zircon-type HfSiO₄, defect pair of substitutional fluorine on the oxygen site and substitutional titanium on the hafnium site (F_{O}–Ti_{Hf}), charge 0, spin 1/2, about Cs symmetry, nucleus: Ti with 7 O at 2.01 to 2.33 Å, part of the defect and with the most spin
functional: PBEsol on HSE06 geometries
remark: transition-metal guests' couplings missed their lab check; the orbital term is left out, and may be large
dipolar hyperfine constant T for ⁴⁷Ti (A∥ = a_iso + 2T): 15.5 MHz

alpha-quartz SiO2 (space group P3221), Ga on Si's site next to P on Si's site, charge +1, spin 1/2, about C1 symmetry, nucleus: Ga with 4 O at 1.75 to 1.92 Å, part of the defect, 1.92 Å from the atom with the most spin
functional: hybrid DFT (HSE06)
remark: HSE06, which gave the structure, may spread the hole too far; the isotropic part lacks core polarization
⁶⁹Ga A-tensor eigenvalue of least magnitude: -79.3 MHz
⁶⁹Ga principal hyperfine coupling constant (second largest in magnitude): -82.3 MHz
principal value of A(⁶⁹Ga) with the greatest magnitude: -85.0 MHz

bare Co(0001), N atom (bonded to 3 Si, and to Co of the surface) of intact adsorbed trisilylamine, coverage 1.19 per nm²
functional: r2SCAN ΔSCF on r2SCAN+rVV10 geometries
remark: its lab check passed, but had no case like this; at best metastable, as a reacted form is lower
N 1s binding energy (referenced to the Fermi level, calibrated to one measured line): 397.30 eV

amorphous InGaZnO_x (In/Ga/Zn molar ratio 5/1/3), O atom (bonded to 3 In; 3.31 Å from the defect) at an O vacancy with one H 2.5 Å away (charge -1; as H on metal; the missing O was bonded to 3 In and 1 Zn; the metals nearest to the vacant site are In at 1.6 Å, In at 1.8 Å, Zn at 2.7 Å, In at 2.7 Å and In at 3.3 Å)
functional: HSE06 on r2SCAN geometries
remark: such values missed their lab check; a learned potential made the glass; metals trap two of the electrons, and in HSE06 such forms are almost never as stable as charge +1
NQCC C_Q for ¹⁷O: 4.79 MHz

Si_2Ge≡Ge• dangling bond with added F, near the SiO₂/relaxed Si₀.₅Ge₀.₅(001) interface, 0.5 Å deep in Si₀.₅Ge₀.₅, measured from interface 2
functional: DFT (r2SCAN)
remark: one site in one model; shallow levels aren't counted; a lower structure may be missing
stable charge state for EF from EV to EC in Si₀.₅Ge₀.₅: 0.00 e

O vacancy close to the o-Hf₀.₅Zr₀.₅O₂(100)/a-Al₂O₃ heterointerface, 2.1 Å into the orthorhombic Hf0.5Zr0.5O2 from interface 1, total charge +1, reaction: H in the O vacancy → the vacancy + H on a nearby anion
functional: hybrid DFT (HSE06)
remark: one path at one site in one model; the end is hardly a minimum; not checked against measurements
ETS − EFS: 0.03 eV
reaction energy ΔEr (EFS − EIS): 2.90 eV

bare tetragonal SrTiO3(001), SrO-ended, ordered monolayer of the thiol C18H38S (R-SH → RS* + H*, R = octadecyl, H* on a surface anion), molecular coverage 4.95 nm⁻², 3 per periodic cell
functional: rev-vdW-DF2
remark: this kind of calculation missed its lab check; such tilts were far too large; protons moved, so the layer isn't quite the equation's product
average angle between the molecular tails and the surface normal: 30 degrees

hydroxylated α-Al2O3(0001), with 15.3 bridging OH per nm², F atom (in a molecule with no bond to the surface; bonded to Cl) of intact adsorbed ClF3, coverage 0.73 per nm²
functional: r2SCAN ΔSCF on r2SCAN+rVV10 geometries
remark: its lab check passed, but had no case like this; less sure, as electrons probably drifted into a level that the hole pulls down; a charge-transfer final state, so the main line may lie higher
F 1s core-level binding energy (CLBE, from the surface's pre-adsorption vacuum level, aligned to one measured peak): 689.59 eV

cadmium-doped GaP (F-43m) with a dopant concentration of 3.9×10²⁰ atoms/cm³ (1.56% of the gallium replaced), neutral dopants in a periodic supercell, undoped r2SCAN lattice parameters, without SOC
functional: DFT (r2SCAN)
remark: not checked against measurements
relative band velocity at EF (doped/undoped, with the dopant-array band-folding correction): 0.92
fraction of spectral weight remaining in the unfolded band at the Fermi surface (FS): 82 %
Cd contribution to the band at the Fermi level: 3.5 %
site-projected band weight at the Fermi surface (replaced atom, before doping): 0.4 %

gaseous FeI(CO)2, name: dicarbonyliodoiron
functional: G0W0@ωB97X-D3(BJ)//ωB97X-D3(BJ)
remark: not checked against measurements
binding energy of the occupied level numbered 13 from the HOMO, degenerate sets counted once: 15.7 eV
binding energy of the occupied level numbered 14 from the HOMO, degenerate sets counted once: 16.0 eV
binding energy of the occupied level numbered 15 from the HOMO, degenerate sets counted once: 16.6 eV
binding energy of the occupied level numbered 16 from the HOMO, degenerate sets counted once: 17.0 eV
binding energy of the occupied level numbered 17 from the HOMO, degenerate sets counted once: 20.0 eV
binding energy of the occupied level numbered 18 from the HOMO, degenerate sets counted once: 20.0 eV

Ge, defect pair of a substitutional boron atom and an interstitial lithium atom (B_{Ge}–Liᵢ), at the measured lattice, charge 0, C3v symmetry, local vibrational mode: the highest of 4, mainly a stretch of Ge-B
functional: DFT-PBEsol
remark: may depend on the cell's size and k-points
ν_harm: 569 cm^-1

splitting of the Si–N linkage of Si(OSiH₃)₃-NHSiH₃ (a molecular model of silicon oxynitride) by the H₂PO₄⁻ anion in aqueous media, associative pathway, 3 additional explicit waters, etchant concentration 1 mol/L
functional: ωB97M-V/C-PCM//B3LYP-D4
remark: this method missed its lab check; the change with temperature is unreliable; ωB97M-V's Si-N barriers are far below those from measured etch rates
log₁₀(k_TST/s⁻¹) per bond (80 °C, [etchant] = 1 M): 0.9
log₁₀(k_TST/s⁻¹) per bond (160 °C, [etchant] = 1 M): 0.9

hydroxylated monoclinic ZrO₂(1̄11) surface (4.5 bridging OH/nm²), surface Zr atom (bonded to 6 O, and to N of the adsorbate; 1.5 Å below the adsorbate-free surface's top heavy atom) beside intact adsorbed NMe3, coverage 0.75 × 10¹⁴ cm⁻²
functional: HSE06 ΔSCF on r2SCAN+rVV10 geometries
remark: its lab check passed, but had no case like this; its calibration, in a metal, may not carry over; less sure for a transition metal in a compound
Zr 3d5/2 core-level binding energy (CLBE, from the surface's pre-adsorption vacuum level, aligned to one measured peak): 185.92 eV

(EtCp)Ir(CHD)/HCOOH thermal ALD process for Ir on Ir(211), doses: 10 Pa for 2 s then 100 Pa for 10 s, with 5 s purges, chd: 1,3-cyclohexadiene
functional: a mean-field microkinetic model on RPBE//rev-vdW-DF2 (worse than guessing on published processes)
remark: this model missed its lab check; every site acts as a step edge in the model; the precursor already loosens a ligand as it lands; the model has no sink for the precursor's carbon, so any that stays limits growth; no growth of Ir; that may be false, as this functional puts deposition too far uphill
net Ir gain per ALD cycle at a substrate temperature of 100 °C: 0.042 atoms/nm²

Mo (space group Im3̄m), freestanding 1.18-nm-thick (111)-oriented thin film, 13 layers of atoms, upper face decorated with ordered hydrogen adatoms at an areal density of 5.8 nm⁻²
functional: DFT (r2SCAN)
remark: not checked against measurements
E_ads per H atom (vs. ½ H₂, negative = exothermic, ZPE excluded): -0.68 eV

a Ga dangling bond (backed by two Sb and one O) near the interface of Al2O3 on Ga-terminated GaSb(001), 0.2 Å into the GaSb from interface 1, the upper cation-terminated (001) face of GaSb against Al2O3, total charge 0, reaction: Ga• + HF → Ga-F + H
functional: r2SCAN+rVV10
remark: one path at one site in one model; the released atom ends up bonded, not free; an end point may not be fully relaxed; the path dips below its start; the reactants have a lower arrangement; not checked against measurements
EIS relative to neutral DB + HF(g): -0.34 eV

inward diffusion of N at the Si/Ti-terminated C54-TiSi2(131) surface, axes a < b < c, the most weakly bound atom of an adsorbed layer of 9.5 N atoms/nm² (7 per cell), with the others left on the surface, from its most stable site up to 2.15 Å deep to that 2.15 to 4.3 Å deep
functional: rev-vdW-DF2
remark: not checked against measurements; the layer reconstructs the surface, and other reconstructions may be lower
effective barrier for the overall process, ZPE not included: 1.93 eV
zero-point energy correction to the barrier: -0.02 eV
pre-exponential factor at 300 °C: 7.2e+12 s⁻¹

VN (space group P6̄m2), iron diffusion by exchange with a vacancy, occupying the V lattice site, associated with a missing V atom
functional: optB86b-vdW on r2SCAN geometries
remark: not checked against measurements
impurity–vacancy binding energy (positive if attractive): 0.03 eV

Al(C₂H₅)(CH₃O) adsorbed on the ZrAl₃(110) surface, D0₂₃ structure, Al-terminated
functional: rev-vdW-DF2
remark: this method missed its lab check
formation energy relative to Al(s), CH₄(g), H₂O(g) and H₂(g): 0.07 eV

aqueous conversion of [Sc(C6H4O2)(H2O)4]⁺ (octahedral, singlet, ligand bound by 2 phenolic O) to [Sc(C6H4O2)(H2O)5]⁺ (pentagonal bipyramidal, singlet, ligand bound by 2 phenolic O), balanced by liquid water; ligand, in any protonation state: catecholate
functional: LC-ωPBE-D3(BJ)/SMD//B3LYP-D4 with no outer waters
remark: not checked against measurements
standard Gibbs energy change at 25 °C: 12.4 kJ/mol

β-PbF₂ (111) surface, reaction Pb* + F* + SiH4(g) → PbH* + SiH3F(g) at a top Pb atom (originally bonded to 7 F), surface area of 1.35 nm² per cell
functional: rev-vdW-DF2//r2SCAN+rVV10
remark: not checked against measurements; may include a rearrangement of the surface
reaction energy for uptake of the ligand: 1.13 eV

bare Cu(110) slab, one impact of a neutral 25 eV Ar atom, normal incidence, impact parameters 1.25 Å to top-layer Cu and 1.01 Å to Cu at depth 1.1 Å, slab at 0 K, depth measured from the topmost host atom, positive inward
functional: r2SCAN molecular dynamics
remark: one trajectory, not a mean
substrate kinetic energy Ek at 1.2 fs: 0.00 eV
substrate kinetic energy Ek at 7.1 fs: 0.00 eV
substrate kinetic energy Ek at 13 fs: 0.00 eV
substrate kinetic energy Ek at 19 fs: 0.00 eV
substrate kinetic energy Ek at 25.1 fs: 0.12 eV
substrate kinetic energy Ek at 32.3 fs: 2.88 eV

Bi3SbTe6 (space group R-3m), Sn on Te's site, an ordered alloy, on the 6c site with 3 Bi neighbours at a mean 3.07 Å
functional: hybrid DFT (HSE06)
remark: spin-orbit coupling matters here, and is left out; this method missed its lab check
(0/-2) thermodynamic transition level above the valence band edge: 0.31 eV
(0/-2) thermodynamic transition level below the conduction band edge: 0.41 eV

reaction Al(CH2CHCH2)(N(CH3)2)* → Al(N(CH3)2)* + CH2CHCH2* on Al-terminated Ni2Al3(10-11)
functional: RPBE//rev-vdW-DF2
remark: the barrier may be too low, as DFT didn't follow the whole path
activation energy (Ea) relative to the adsorbed reactant state: 0.91 eV